First-principles data

ωB97M-V//ωB97X-D3(BJ) predicts that gaseous La(NCO)3 (name: tris(isocyanato)lanthanum) has a contribution of nitrogen 2p atomic orbitals to the molecular orbital that loses an electron on vertical ionization of 60 %, a contribution of oxygen 2p atomic orbitals to the molecular orbital that loses an electron on vertical ionization of 35 % and an rms radius of the hole orbital for vertical ionization of 2.0 angstrom.